Calculated properties

TlAgF6 (P-1) was studied in a learned potential, on a structure that the potential relaxed and DFT didn't, where its volume by a learned potential, on a structure that it relaxed and DFT didn't equals 14.70 Å³ per atom, its formation energy by a learned potential, on a structure that it relaxed and DFT didn't equals -1.349 eV per atom and its energy above rivals by a learned potential, on a structure that it relaxed and DFT didn't equals 36 meV per atom.
BaMg4SnSb2 (P4/mmm) was studied in HSEsol, where its calculated least direct gap equals 0.68 eV, its density equals 4.37 g/cm³ and its energy above competing phases equals 36 meV/atom.
Within r2SCAN+U, NaLi2FeF6 (Fm-3m) is found to have a largest atomic moment of 4.07 μB, a magnetisation of 0.00 T and a lead of parallel spins over the best other order of -1 meV per magnetic atom.
RbVSe2 (Fddd) was studied in r2SCAN+rVV10, where its net moment equals 0.0 μB per atom.